Calculated properties

Formula  Space group  System  Functional  Electronic DOS in a window of about ±0.4 eV centered on the Fermi energy [states/eV per atom]
tetragonal Mg3Pt12Ge (magnesium platinum germanide)  P4/mmm  Cu_Mg (site 1 of 2), site fraction 1/6  r²SCAN  0.673